DFT results

r2SCAN+rVV10 gives CsLuZnSe3 [No. 63] a mean atomic volume of 29 Å3/atom.
r2SCAN+rVV10 gives the 119Sn Mössbauer spectrum of chalcopyrite MgSnAs2 [I-42d] an isomeric shift of Sn referred to CaSnO3 or SnO2 of 1.74 mm/s, a tin quadrupole splitting Δ of -0.03 mm/s, an electric field gradient V_zz at Sn of 0.38 ×10²¹ V/m² and an EFG asymmetry parameter η at the Sn site of 0.00.
r2SCAN meta-GGA predicts that CsSrIrH6 [P312] has a m* of holes parallel to the (001) plane of 32 m0 and a m_h* (∥ c) of 49 m0.
r2SCAN meta-GGA gives Sc2NiAg [P4/mmm] a mean net atomic charge of Sc from Bader analysis of 1.50 e, a mean net atomic charge of Ni from Bader analysis of -1.70 e and a mean net atomic charge of Ag from Bader analysis of -1.29 e.